First-principles data

r2SCAN meta-GGA gives CsRbOsO4 (I-4) (I-4 ordering, 78% unlike pairs) a conduction-band effective mass of 3.38 m₀.

DFT (PBEsol) gives SrScF5 (Immm) (remark: doubtful) a conduction-band effective mass of 3.07 m₀.

WC predicts that KBaHgBi (F-43m) has a conduction-band effective mass of 0.16 m₀.

DFT (PBEsol) predicts that ScSbGa2O6 (R3) has a conduction-band effective mass of 0.82 m₀.

DFT-LDA gives Li5HF4 (R-3m) (biaxially strained by +3% in the (0001) plane) a conduction-band effective mass of 0.75 m₀.

MVS predicts that MgTaVO6 (Cm) (remark: doubtful) has a conduction-band effective mass of 3.31 m₀.

rSCAN predicts that BiSbO4 (Cmc2_1) has a conduction-band effective mass of 1.62 m₀.

TASK gives 2H-WSe2 (P63/mmc) a conduction-band effective mass of 0.54 m₀.

LDA (VWN) gives CsScTe2 (P6_3/mmc) a conduction-band effective mass of 0.53 m₀.

DFT (PBEsol) predicts that Ba3ScAlO6 (Cmmm) has a conduction-band effective mass of 0.94 m₀.

TASK gives SiSe2 (P-3m1) (+0.75% biaxial strain in the (0001) plane) a conduction-band effective mass of 0.35 m₀.

DFT-LDA predicts that RbCNS (Pbcm) (lattice fixed to that of KCNS) (remark: doubtful) has a conduction-band effective mass of 1.18 m₀.